First-principles data

- hexagonal vanadium monoselenide (VSe) (P6$_3$/mmc), +2% uniaxial strain along [0001], other dimensions held: HSE06 (remark: not the ground state; without LO-TO splitting) highest zone-center phonon 252 cm⁻¹